First-principles data

Crystal  Symmetry  Case  Functional  Result
trigonal Pt1 S6 Se2 Sn3  P3m1  -  rVV10  lowest optical phonon at the zone centre (negative if imaginary) 16.72 cm⁻¹
tetragonal Mo1 Si1  P4/nmm  -  r²SCAN  volume 14.0 Å³ per atom
LiLuC2O6  R-3  +0.8% uniaxial strain along [0001]  HSE06  theoretical band gap 6.58 eV
Ni3SnN  Pm-3m  +3% biaxial strain in the (111) plane  HISS  lowest optical phonon at the zone centre (negative if imaginary) 55.28 cm⁻¹